According to DFT-PBEsol, interstitial C at the tetragonal WSi₂(110)/Si-terminated 3C-SiC(111) coincidence interface (interfacial solute density of one atom per 0.71 nm², 4:9 surface cells in coincidence at 0.2°, SiC side strained by -1.7% and -2.5%) (remark: not checked against measurements; an idealized interface, with no sites tried inside the SiC) has a segregation energy from an interstitial site in bulk WSi2 (negative if bound) (most stable site) of -4.01 eV.